| Crystal | System | Method | Remark | Result |
|---|---|---|---|---|
| beta-Si$_{3}$N$_{4}$ (0001) (clean surface) | surface Si atom (bonded to 3 N, and to C of the adsorbate; 0.2 Å below the adsorbate-free surface's top heavy atom; one of 3 alike) beside reacted AlEt3 (split into Al (on N) and 3 × C2H5 (on Si)), coverage 0.67 per nm² | r²SCAN on r²SCAN+rVV10 geometries | the surface is metastable, as it has a lower form; other products may be lower | Si Bader charge (ground state) 2.96 e; Si Bader charge (core-hole state, incl. hole charge) 2.52 e; spread of the Si 2p3/2 initial-state shifts across like atoms (highest minus lowest) 0.10 eV |
| gas-phase proton-transfer reaction RuCl2(CO)3 + CH3OH → Ru(CH3O)Cl(CO)3 + HCl | - | transition-state theory with Eckart tunneling on PW6B95-D3(BJ)//ωB97X-D3(BJ) (ωB97X-V for some structures) | the same calculation in ωB97M-V missed its lab check on rates; the pair may be trapped as a complex | log10 of the high-pressure-limit rate constant (cm³ molecule⁻¹ s⁻¹) at 100 °C -18.9; log10 of the high-pressure-limit rate constant (cm³ molecule⁻¹ s⁻¹) at 200 °C -17.9; log10 of the high-pressure-limit rate constant (cm³ molecule⁻¹ s⁻¹) at 300 °C -17.2; log10 of the high-pressure-limit rate constant (cm³ molecule⁻¹ s⁻¹) at 400 °C -16.7 |